DFT results

r2SCAN ΔSCF on HSE06 geometries gives a Si atom (bonded to 4 Si at 2.35 to 2.37 Å; 3.3 Å from the defect's centre; 4.6 Å into the Si from the interface) at interstitial H (charge +1; 1.4 Å into the Si from the interface) in a stack of Si(110) with an overlayer of SiO2 (remark: atoms' shifts narrowly missed their lab check; one small model of the interface; the frozen core made Si's shifts 12% too large in test molecules) a core-level Si 2p binding-energy shift (relative to the same atom without the defect) of 0.45 eV.